Calculated properties

1. Nd2H2I3Br [P3m1]: r2SCAN+rVV10 hole mass (in the ab plane) 1.4 m_e, hole mass (along c) 1.8 m_e
2. Ba2YNbO6 [I4/m]: r2SCAN meta-GGA hole mass (in the ab plane) 2.9 m_e, hole mass (along c) 2.1 m_e
3. ZnIn3AsSe4 [P1]: r2SCAN+rVV10 hole mass (at 21° from [1−10]) 0.32 m_e, hole mass (at 16° from [11−1]) 1.1 m_e, hole mass (at 9° from [111]) 1.6 m_e
4. ZnBe2Cl6 [C2/c]: r2SCAN meta-GGA hole mass (at 9° from the normal to the bc plane) 2.0 m_e, hole mass (along b) 9.9 m_e, hole mass (at 9° from c) 12 m_e
5. CsMnAs [P4/nmm]: r2SCAN+rVV10 hole mass (in the ab plane) 0.60 m_e
6. K3CuO3 [P-1]: r2SCAN meta-GGA hole mass (at 5° from [1−10]) 4.3 m_e, hole mass (at 17° from [11−1]) 16 m_e, hole mass (at 7° from [111]) 18 m_e
7. B8O [Cm]: r2SCAN meta-GGA hole mass (at 9° from the normal to the bc plane) 0.38 m_e, hole mass (along b) 0.65 m_e, hole mass (at 9° from c) 0.87 m_e
8. LaZnF5 [C2/c]: r2SCAN meta-GGA hole mass (normal to the bc plane) 0.78 m_e, hole mass (along c) 1.6 m_e
9. TbErCl6 [C2]: r2SCAN+rVV10 hole mass (at 2° from the normal to the ab plane) 0.89 m_e, hole mass (at 2° from a) 4.5 m_e, hole mass (along b) 5.2 m_e
10. Tl4BiF7 [C2/m]: r2SCAN+rVV10 hole mass (along b) 2.2 m_e, hole mass (at 4° from c) 5.2 m_e, hole mass (at 4° from the normal to the bc plane) 25 m_e
11. GdH3 [P-3c1]: r2SCAN meta-GGA hole mass (in the ab plane) 0.50 m_e, hole mass (along c) 0.37 m_e
12. BiBr2F [Immm]: r2SCAN+rVV10 hole mass (along b) 1.1 m_e, hole mass (along a) 2.3 m_e, hole mass (along c) 6.2 m_e